Within r2SCAN+rVV10, a freestanding (010)-oriented monoclinic HfO$_{2}$ (P21/c) thin film with a thickness of 5 cation layers (clean slab) (remark: not checked against measurements; it may have no barrier to the lower form; only metastable) is found to have an average Bader charge on the cations of cation plane 1, counting from the surface of higher vacuum energy of 2.61 e, an average Bader charge on the cations of cation plane 2, counting from the surface of higher vacuum energy of 2.64 e, an average Bader charge on the cations of cation plane 3, counting from the surface of higher vacuum energy of 2.65 e, an average Bader charge on the cations of cation plane 4, counting from the surface of higher vacuum energy of 2.65 e and an average Bader charge on the cations of cation plane 5, counting from the surface of higher vacuum energy of 2.58 e.